Simulation summary

MgGa6Al [#123], 5 GPa; r2SCAN meta-GGA; density: 5.984 g/cm³; change in volume: -6.627 %
FeNi4In5 [#123]; DFT (PBEsol) (remark: doubtful); spin polarisation near the Fermi level: -37.79 %
MnAu4Mg3 [#139]; r2SCAN meta-GGA; net moment: 0.5 μB per atom
AgSnTlS3 [#63], +0.8% (001) biaxial strain; PET-OMAD-S (machine-learned potential); volume: 23 Å³ per atom
Cs2TlInCl6 [#123]; PET-OMAD-S (machine-learned potential); lowest optical phonon at the zone centre (negative if imaginary): 22.88 cm⁻¹
Hf3Ta2AlC2 [#156]; PET-OMat-S (machine-learned potential); energy of formation: -0.5 eV per atom
Hf4NbVSe6Te6 [#1]; HSE06 hybrid DFT; net moment: 0.1 μB per atom
MnGeSe4 [C2/m], spins alternating (010) planes; HSE06 hybrid DFT; calculated band gap: 0.0 eV